Relaxed structures from a DFT study of these cases:
- Pd in place of one Ni atom 0.7 Å below the Si-terminated NiSi2(111) surface
- Pd in place of one Ni atom 3.8 Å below the Si-terminated NiSi2(111) surface

They can include metastable forms, forms that only their symmetry keeps from distorting, and reference structures, such as a clean host or a free molecule. Many lattices were held, and may come from another functional. Learned potentials proposed many of the starting structures, and made any amorphous part.

A slab (15 Ni, 1 Pd and 32 Si atoms), relaxed in rev-vdW-DF2 with the first 16 atoms held:
48
Lattice="7.6835 0 0 -3.8417 6.6541 0 0 0 24.5" pbc="T T F"
Si 0 2.218 5.5
Si 3.842 2.218 5.5
Si -1.921 5.545 5.5
Si 1.921 5.545 5.5
Ni 1.921 1.109 6.284
Ni 5.763 1.109 6.284
Ni 0 4.436 6.284
Ni 3.842 4.436 6.284
Si 0 0 7.068
Si 3.842 0 7.068
Si -1.921 3.327 7.068
Si 1.921 3.327 7.068
Si 1.921 1.109 8.637
Si 5.763 1.109 8.637
Si 0 4.436 8.637
Si 3.842 4.436 8.637
Ni 0 0 9.424
Ni 3.842 -0.001 9.42
Ni -1.921 3.327 9.42
Ni 1.92 3.327 9.42
Si 0 2.22 10.227
Si 3.842 2.218 10.222
Si -1.92 5.544 10.227
Si 1.92 5.544 10.227
Si 0 0 11.78
Si 3.842 0.002 11.778
Si 1.923 3.326 11.778
Si 5.76 3.326 11.778
Ni 0 2.22 12.593
Ni 3.842 2.218 12.583
Ni -1.92 5.544 12.593
Ni 1.92 5.544 12.593
Si 1.924 1.111 13.356
Si 5.76 1.111 13.356
Si 0 4.436 13.354
Si 3.842 4.433 13.356
Si 3.842 2.218 14.932
Si 0.001 2.154 14.952
Si -1.976 5.577 14.952
Si 1.977 5.577 14.952
Ni 1.93 1.114 15.687
Ni 5.754 1.114 15.687
Ni 3.842 4.426 15.688
Pd 0.001 4.436 15.862
Si 0 0 16.442
Si 3.842 0.125 16.495
Si 2.03 3.264 16.495
Si 5.655 3.265 16.495

A slab (15 Ni, 1 Pd and 32 Si atoms), relaxed in rev-vdW-DF2 with the first 16 atoms held:
48
Lattice="7.6835 0 0 -3.8417 6.6541 0 0 0 24.5" pbc="T T F"
Si 0 2.218 5.5
Si 3.842 2.218 5.5
Si -1.921 5.545 5.5
Si 1.921 5.545 5.5
Ni 1.921 1.109 6.284
Ni 5.763 1.109 6.284
Ni 0 4.436 6.284
Ni 3.842 4.436 6.284
Si 0 0 7.068
Si 3.842 0 7.068
Si -1.921 3.327 7.068
Si 1.921 3.327 7.068
Si 1.921 1.109 8.637
Si 5.763 1.109 8.637
Si 0 4.436 8.637
Si 3.842 4.436 8.637
Ni 3.854 0.007 9.421
Ni 7.671 0.007 9.421
Ni 1.921 3.327 9.442
Ni 5.762 3.313 9.421
Si 0.006 2.221 10.248
Si 3.836 2.221 10.248
Si -1.921 5.545 10.159
Si 1.921 5.539 10.248
Si 3.91 0.04 11.774
Si 7.615 0.04 11.774
Si 5.762 3.248 11.774
Si 1.921 3.327 11.804
Ni 0.004 2.22 12.629
Ni 3.837 2.221 12.629
Pd -1.921 5.545 12.644
Ni 1.921 5.54 12.629
Si 5.762 1.109 13.398
Si 1.921 1.193 13.468
Si 0.073 4.394 13.467
Si 3.769 4.394 13.467
Si 0 2.219 15.024
Si 3.842 2.219 15.024
Si 1.921 5.546 15.024
Si -1.921 5.546 15.138
Ni 5.762 1.109 15.707
Ni 1.921 1.125 15.785
Ni 0.013 4.429 15.784
Ni 3.828 4.429 15.784
Si 3.853 0.007 16.49
Si 7.672 0.007 16.49
Si 1.921 3.328 16.5
Si 5.762 3.314 16.49
